First-principles data

rev-vdW-DF2 gives the (110) surface of CaPtP (Pmc21) (11.5 Å film) an ionisation energy of 3.7 eV. DFT (r2SCAN) gives the neutral nitrogen vacancy in K2SrNiN6O12 (Fm-3) (44-atom supercell) a M_tot per cell of 5 Bohr magnetons and a largest atomic spin magnetic moment of 1.485 Bohr magnetons. TM predicts that the (101) surface of Ni4AgAl5 (P4/mmm) (t_film = 11.3 Å) has a computed E_gap of 0.0 eV. PET-OMat-S (machine-learned potential) predicts that a neutral titanium self-interstitial in TiNbF6 (Fm-3m) (32-site supercell, all Δμ = 0 relative to the elemental phases) has an energy of formation of 4.4 eV.